Calculated properties

Compound	Space group	Theory	Remark	ΔH_f [eV/atom]
Sn4SSeTe2	Pm, #6	rVV10	-	-0.38
W2MoO9	P-3m1, #164	AM05	-	-2.05
PbSiC2	R3m, #160	LAK	-	0.88
In3Ga	Cmmm, #65	r2SCAN meta-GGA	-	0.05
VSe	P6_3/mmc, #194	SevenNet-0 (machine-learned potential)	not the ground state	-0.51
TiAlC2	P4/mmm	rev-vdW-DF2	-	-0.17
LaCaBi	I4/mmm, #139	DFT (PBEsol)	-	-0.78
GeSi5N8	I-4, #82	DFT (PBEsol)	doubtful: it includes the strain energy of another functional's geometry	-1.10